Computed values

| Formula | Theory | Remark | Result |
|---|---|---|---|
| film of Cd(0001) on rutile-type ZnF2(110) | r²SCAN+rVV10 with HSE06 band edges | - | electron barrier 1.03 eV |
| Fm-3m TiN(100) on Fm-3m K2PdCl6(100) | r²SCAN+rVV10 with HSE06 band edges | this method failed a lab check: a barrier's change between two metals on one substrate | electron barrier 0.426 eV; hole barrier 1.71 eV |